bare β-Si3N4(10-10), surface N atom (bonded to 3 Si; 2.0 Å below the adsorbate-free surface's top heavy atom; one of 3 alike) beside intact adsorbed EtOH, coverage 0.76 per nm² by r2SCAN on r2SCAN+rVV10 geometries (remark: a bond of the surface opens) -> Bader charge of N (ground state) -2.32 e, Bader charge of N (with the core hole, counting its charge) -1.75 e, range of the initial-state N 1s shifts over the like atoms (highest less lowest) 0.32 eV